Within CCSD(T)//ωB97X-D3(BJ), the gas-phase dissociation HfF3(NMe2) → HfF3 + NMe2 (remark: not checked against measurements) is found to have a ΔE_diss(0 K) of 4.16 eV.